## hexagonal tungsten sulfoselenide (WSeS) (#187), n-type conduction
r²SCAN + spin-orbit coupling results
remark: The undoped crystal's own electrons and holes change the coefficient by 10 μV/K or more up to 10¹⁹ per cm³ at 900 K, and the second set's often at heavier doping and lower temperature too. Those values hang on the gap, and on giving electrons and holes the same relaxation time. r2SCAN usually makes a gap too narrow. HSE06 gives these bands a gap of 0.98 eV
Seebeck coefficient S at T = 600 K and doping concentration 1e+18 cm⁻³: -564 μV K⁻¹
Seebeck coefficient S at T = 600 K and doping concentration 1e+19 cm⁻³: -373 μV K⁻¹
Seebeck coefficient S at T = 600 K and doping concentration 1e+20 cm⁻³: -180 μV K⁻¹
Seebeck coefficient S at T = 600 K and doping concentration 1e+21 cm⁻³: -74 μV K⁻¹

## monoclinic Sr5BaO6 (#12), p-type conduction
HSE06 + spin-orbit coupling results
Seebeck coefficient S at T = 600 K and doping concentration 1e+18 cm⁻³: 784 μV K⁻¹
Seebeck coefficient S at T = 600 K and doping concentration 1e+19 cm⁻³: 586 μV K⁻¹
Seebeck coefficient S at T = 600 K and doping concentration 1e+20 cm⁻³: 388 μV K⁻¹
Seebeck coefficient S at T = 600 K and doping concentration 1e+21 cm⁻³: 194 μV K⁻¹

## orthorhombic Li7Ge2 (#65), p-type conduction
HSE06 + spin-orbit coupling results
Seebeck coefficient S at T = 600 K and doping concentration 1e+18 cm⁻³: -6 μV K⁻¹
Seebeck coefficient S at T = 600 K and doping concentration 1e+19 cm⁻³: -6 μV K⁻¹
Seebeck coefficient S at T = 600 K and doping concentration 1e+20 cm⁻³: -7 μV K⁻¹
Seebeck coefficient S at T = 600 K and doping concentration 1e+21 cm⁻³: -10 μV K⁻¹

## monoclinic chromyl fluoride (CrO2F2) (#14), p-type conduction
r²SCAN + spin-orbit coupling results
remark: The holes are so heavy that they may hop rather than move in bands, which the calculation assumes
Seebeck coefficient S at T = 600 K and doping concentration 1e+18 cm⁻³: 863 μV K⁻¹
Seebeck coefficient S at T = 600 K and doping concentration 1e+19 cm⁻³: 665 μV K⁻¹
Seebeck coefficient S at T = 600 K and doping concentration 1e+20 cm⁻³: 466 μV K⁻¹
Seebeck coefficient S at T = 600 K and doping concentration 1e+21 cm⁻³: 266 μV K⁻¹

## NaOH·H2O (Pbca), holes
HSE06 + spin-orbit coupling results
remark: The holes are so heavy that they may hop rather than move in bands, which the calculation assumes
Seebeck coefficient S at T = 600 K and doping concentration 1e+18 cm⁻³: 902 μV K⁻¹
Seebeck coefficient S at T = 600 K and doping concentration 1e+19 cm⁻³: 704 μV K⁻¹
Seebeck coefficient S at T = 600 K and doping concentration 1e+20 cm⁻³: 506 μV K⁻¹
Seebeck coefficient S at T = 600 K and doping concentration 1e+21 cm⁻³: 309 μV K⁻¹

## SiSe (Cmc21), holes
r²SCAN + spin-orbit coupling results
remark: The undoped crystal's own electrons and holes change the coefficient by 10 μV/K or more up to 10¹⁸ per cm³ at 600 K and up to 10¹⁹ at 900 K, and the second set's often at heavier doping and lower temperature too. Those values, of which some even have their sign reversed, hang on the gap, and on giving electrons and holes the same relaxation time. r2SCAN usually makes a gap too narrow. HSE06 gives these bands a gap of 1.01 eV
Seebeck coefficient S at T = 600 K and doping concentration 1e+18 cm⁻³: 540 μV K⁻¹
Seebeck coefficient S at T = 600 K and doping concentration 1e+19 cm⁻³: 424 μV K⁻¹
Seebeck coefficient S at T = 600 K and doping concentration 1e+20 cm⁻³: 228 μV K⁻¹
Seebeck coefficient S at T = 600 K and doping concentration 1e+21 cm⁻³: 63 μV K⁻¹

## triclinic Nb3Y11O24 (#1), n-type conduction
r²SCAN + spin-orbit coupling results
remark: The electrons are so heavy that they may hop rather than move in bands, which the calculation assumes
Seebeck coefficient S at T = 600 K and doping concentration 1e+18 cm⁻³: -735 μV K⁻¹
Seebeck coefficient S at T = 600 K and doping concentration 1e+19 cm⁻³: -537 μV K⁻¹
Seebeck coefficient S at T = 600 K and doping concentration 1e+20 cm⁻³: -338 μV K⁻¹
Seebeck coefficient S at T = 600 K and doping concentration 1e+21 cm⁻³: -134 μV K⁻¹

## Sn2OF5 (C2/m), holes
r²SCAN + spin-orbit coupling results
Seebeck coefficient S at T = 600 K and doping concentration 1e+18 cm⁻³: 765 μV K⁻¹
Seebeck coefficient S at T = 600 K and doping concentration 1e+19 cm⁻³: 567 μV K⁻¹
Seebeck coefficient S at T = 600 K and doping concentration 1e+20 cm⁻³: 368 μV K⁻¹
Seebeck coefficient S at T = 600 K and doping concentration 1e+21 cm⁻³: 167 μV K⁻¹